Computed values

Hf3S2Se3Te in Cm, neutral Te_Se center (site 1 of 3), 27-atom cell by HSE06+D3(BJ) → calculated widest gap in the density of states around E_F 0.604 eV, calculated energy gap between occupied and unoccupied states 0.604 eV
Ba4PbSeI2 in P2/m by HSE06 → calculated widest gap in the density of states around E_F 0.234 eV, calculated energy gap between occupied and unoccupied states 0.234 eV
Rb2AsP2 in Fmmm, Se_As center, 1 in 6 by HSE06 (remark: doubtful: a hybrid seldom loses a moment, so this one has probably kept a false state from its start) → calculated widest gap in the density of states around E_F 0.603 eV, calculated energy gap between occupied and unoccupied states 0.000 eV, total spin magnetic moment of the cell 0.000 Bohr magnetons, maximum local spin moment 0.000 Bohr magnetons
ordered Cd0.375Zn0.625S0.75Te0.25 in P3m1, I_S center (site 2 of 6), 1 in 18 by r2SCAN+D4 → calculated widest gap in the density of states around E_F 0.564 eV, calculated energy gap between occupied and unoccupied states 0.000 eV
Yb2RuH6 in Fm-3m, neutral He_i center, 36-atom cell by HSE06 (remark: 4f levels left out) → calculated widest gap in the density of states around E_F 4.009 eV, calculated energy gap between occupied and unoccupied states 4.009 eV
Sr2SnF8 in C2/m, Sb substituting for Sn, 1 in 4 by PBEsol0 → calculated widest gap in the density of states around E_F 3.377 eV, calculated energy gap between occupied and unoccupied states 2.385 eV, total spin magnetic moment of the cell 1 Bohr magnetons, maximum local spin moment 0.412 Bohr magnetons
tin(IV) sulfide (SnS2) in I41/amd by DD-RSH-CAM → calculated widest gap in the density of states around E_F 2.490 eV, calculated energy gap between occupied and unoccupied states 2.490 eV; vs experiment: SnS2 (2H, P-3m1): band gap = 2.2 eV (indirect)
K2NaInAs2 in C2/c, neutral Na interstitial, 24-atom cell by LDA → calculated widest gap in the density of states around E_F 0.364 eV, calculated energy gap between occupied and unoccupied states 0.000 eV
SiO2 in Cmc21, F substituting for O (site 2 of 5), 1 in 16 by TM → calculated widest gap in the density of states around E_F 4.307 eV, calculated energy gap between occupied and unoccupied states 0.209 eV; vs experiment: undoped SiO2 (amorphous, fused silica): band gap = 9.0 eV (298 K)
RbAlS2 in C2 by HSE06 → calculated widest gap in the density of states around E_F 4.285 eV, calculated energy gap between occupied and unoccupied states 4.285 eV
Tl2AlF5 in Cmcm, Pb substituting for Tl, 1 in 8 by HSE06 → calculated widest gap in the density of states around E_F 3.349 eV, calculated energy gap between occupied and unoccupied states 1.239 eV, total spin magnetic moment of the cell 1 Bohr magnetons, maximum local spin moment 0.186 Bohr magnetons
Cu3As2O8 in P-1, Mo_As center, 1 in 4 by B3LYP (remark: not the ground state; doubtful) → calculated widest gap in the density of states around E_F 1.160 eV, calculated energy gap between occupied and unoccupied states 1.160 eV